Simulation summary

crystal	space group	theory	average Dy-site bond length (6 nearest neighbors) [Å]
monoclinic BrDyI	#11	rVV10	3.064